We ran r2SCAN+SOC on the (110) surface of MoRuAl [I4mm] (6.2 Å film) and found that its E_vac − EF is 4.51 eV.
When the Ta3Ga2N (001) surface [P4132, No. 213] (t_film = 5.2 Å) is calculated with PBEsol, the E_vac − EF is 3.92 eV.
When the (001) surface of TiNbSi4 [C2/m] (14.3 Å film) is calculated with MS-PBEl, the E_vac − EF is 4.30 eV.
When the KRhF6 (11-20) surface [R-3m, No. 166] (t_film = 7.5 Å) is calculated with TASK, the E_vac − EF is 7.91 eV.
We ran PBEsol on the Ti5WRu6 (001) surface [Immm, No. 71] (t_film = 19.4 Å) and found that its E_vac − EF is 4.56 eV.
We ran PBEsol on a (100) film of BaPt4Si4 (about 13 Å thick (on the ordered crystal's own axes), with Cu for the outermost Pt) and found that its E_vac − EF is 4.11 eV.
When the MgCu3Zn2 (10-10) surface [P63/mmc, No. 194] (t_film = 10.8 Å) is calculated with PBEsol, the E_vac − EF is 4.35 eV.
When a (110) film of GaGe2Bi (≈8 Å thick, Bi → Sn substitution at the outermost Bi sites) is calculated with HSE06, the E_vac − EF is 4.33 eV.
When the Mg4In2N (110) surface [I41/amd, No. 141] (t_film = 6.2 Å) is calculated with r²SCAN, the E_vac − EF is 3.81 eV.
When the RhCo2Ni2Al5 (110) surface [P4/mmm, No. 123] (t_film = 4.0 Å) is calculated with r²SCAN, the E_vac − EF is 4.72 eV.
We ran LDA on the TlAuI6 (100) surface [C2/m, No. 12] (t_film = 14.4 Å) and found that its E_vac − EF is 5.71 eV.
When the D022 WNi3 (100) surface (t_film = 7.1 Å) is calculated with optB86b-vdW, the E_vac − EF is 5.11 eV.
We ran BEEF-vdW on the (001) surface of BaNiSi [Cmce] (11.3 Å film) and found that its E_vac − EF is 3.97 eV.
When the Sc4HfAl2 (11-20) surface [R-3m, No. 166] (t_film = 9.6 Å) is calculated with HISS, the E_vac − EF is 3.63 eV.
We ran PBEsol on a V_Te[0] center (next to 2 Hf and 1 Ti) in a sheet of ordered Hf0.5Zr0.25Ti0.25Te2 (36-atom simulation cell) and found that its E_vac − EF is 4.71 eV.
When the (11-20) surface of NbAu2Ag [R3m] (7.3 Å film) is calculated with HSE06, the E_vac − EF is 4.39 eV.
When a (100) film of Mg2Ir3Zn6 (about 9 Å thick (on the ordered crystal's own axes), with In for the outermost Mg) is calculated with PBEsol, the E_vac − EF is 4.30 eV.
We ran PBEsol on the (110) surface of Si2C [I41/amd] (8.0 Å film) and found that its E_vac − EF is 5.07 eV.
When the (001) surface of RuRh4 [I4/m] (7.5 Å film) is calculated with r²SCAN, the E_vac − EF is 5.10 eV.
We ran r2SCAN+SOC on the MoIr5 (110) surface [C2/m, No. 12] (t_film = 10.4 Å) and found that its E_vac − EF is 5.29 eV.
We ran PBEsol on the BaPdP (11-20) surface [P-6m2, No. 187] (t_film = 4.2 Å) and found that its E_vac − EF is 2.83 eV.
We ran r²SCAN on the HfNb2MoC4 (010) surface [C2/m, No. 12] (t_film = 6.3 Å) and found that its E_vac − EF is 3.86 eV.
We ran r2SCAN+rVV10 on the Ti3V2C5 (010) surface [C2/m, No. 12] (t_film = 4.2 Å) and found that its E_vac − EF is 3.79 eV.
We ran PBEsol on the HfPo (11-20) surface [P63/mmc, No. 194] (t_film = 3.7 Å) and found that its E_vac − EF is 3.68 eV.
We ran PBEsol on the (11-20) surface of dhcp FeH [P63/mmc] (6.5 Å film) and found that its E_vac − EF is 4.01 eV.
When the SrCa2Cu9 (100) surface [C2/m, No. 12] (t_film = 8.4 Å) is calculated with PBEsol, the E_vac − EF is 3.38 eV.
We ran rMS-RPBEl on the Mg2PtSn (11-20) surface [P63/mmc, No. 194] (t_film = 11.5 Å) and found that its E_vac − EF is 4.00 eV.
When the (100) surface of Cu2InFeSe4 [I-42m] (14.1 Å film) is calculated with PBEsol, the E_vac − EF is 4.71 eV.
When the HfNi2Si2 (100) surface [I4/mmm, No. 139] (t_film = 5.6 Å) is calculated with PBEsol, the E_vac − EF is 4.66 eV.
When the ordered CoGa0.8Al0.2 (101) surface [P4/mmm, No. 123] (t_film = 5.6 Å) is calculated with PBEsol, the E_vac − EF is 4.18 eV.
When the ZrAuIn (110) surface [F-43m, No. 216] (t_film = 15.9 Å) is calculated with optB88-vdW, the E_vac − EF is 4.32 eV.
When a (010) film of ZrTaC2 (about 9 Å thick, with Mo for the outermost Ta) is calculated with GAM, the E_vac − EF is 3.44 eV.